Crystal  Case  Theory  Result
reactant complex of the gas-phase ligand exchange Ti(N(CH3)2)2Cl2 + AlH3 → TiH(N(CH3)2)2Cl + AlH2Cl  multiplicity: singlet  ωB97X-D3(BJ)  interatomic distance R(Ti-Cl) for the bond cleaved during the reaction 2.23 Å; MBO of the Ti–Cl bond that breaks in the reaction 1.15; interatomic distance R(Al-H) for the bond cleaved during the reaction 1.68 Å; MBO of the Al–H bond that breaks in the reaction 0.53; Ti-H bond distance (bond that forms during the reaction) 1.92 Å; MBO(Ti–H) for the bond formed during the reaction 0.42
gas-phase ligand exchange TiHCpCl2 + BH3 → TiH2CpCl + BH2Cl  -  ωB97X-D3(BJ)  first reactant's reacting Ti–Cl bond length 2.21 Å; BO_Mayer(Ti–Cl) of the reacting bond in reactant 1 1.11; Hirshfeld partial charge on the Ti atom of the first reactant 0.33 e; length of the boron–hydrogen bond that reacts in the second reactant 1.20 Å; second-reactant Mayer bond order for the B–H bond that undergoes reaction 0.98; Hirshfeld (stockholder) charge of boron in the second reactant 0.18 e